Computed values

crystal & symmetry & system & functional & result & lab value \\
\hline
Ge$_{3}$Si$_{3}$N$_{8}$ & C2 & - & PBE & theoretical band-gap energy 2.74 eV & - \\
KV2O5 & Pmmn & - & PBE+U & formation energy per atom -2.43 eV per atom & - \\
fcc Ni & - & in the ferromagnetic phase & PBEsol & a-axis lattice constant 3.463 Å; theoretical density 9.387 g/cm3; average nearest-neighbor distance 2.449 Å & Ni (Fm-3m): a = 3.524 Å (powder, standard reference value, from (222) reflection, X-ray diffraction); Ni (fcc, Fm-3m): density 8.9 g/cm³ (298 K) \\
ScGaBN$_{3}$ & P3m1 & - & PBE & CBM effective mass 0.94 mₑ & - \\